Crystal; Space group; Case; Functional; Remark; Result; measured
Sn4P3; R-3m; +0.75% uniaxial strain along [11-20]; DFT-PBE; -; "lattice constant a 4.012 Å; lattice constant c 35.94 Å; density 5.618 g/cm³; mean distance to the nearest neighbour 2.734 Å; shortest distance from Sn to its first shell of neighbours 2.687 Å; longest distance from Sn to its first shell of neighbours 2.981 Å"; unstrained Sn4P3 (As3Sn4 type, R-3m): a = 3.968, c = 35.331 Å (X-ray diffraction), density 5.87 g/cm³ (X-ray diffraction)
CsAgH2; R-3m; -; DFT-PBEsol; -; volume 16 Å³ per atom; -
C2 Si1 Ti1; R3m; -; DFT-PBE; doubtful; hole mass (harmonic mean over directions) 1.423 m_e; -
WMoO4; P-6m2; -; PBE+D3(BJ); -; "lattice constant a 2.817 Å; lattice constant c 10.00 Å; density 8.307 g/cm³; mean distance to the nearest neighbour 2.039 Å; shortest distance from O to its first shell of neighbours 2.034 Å; longest distance from O to its first shell of neighbours 2.043 Å"; -